Simulation summary

Formula & Space group & System & Method & Remark & Initial-state B 1s BE shift vs. pristine bulk (one atom, 1.2 Å from defect center) [eV] & Initial-state chemical shift of the B 1s binding energy with respect to the defect-free host, averaged over 3 atoms located 2.5 Å from the center of the defect [eV] & Initial-state chemical shift of the B 1s binding energy with respect to the defect-free host, averaged over 6 atoms located 3.0 Å from the center of the defect [eV] \\
\hline
h-BN & P63/mmc & interstitial H, at the measured lattice, charge -1 & r2SCAN & such values missed their lab check, which had only other elements & -2.62 & -0.60 & -1.28 \\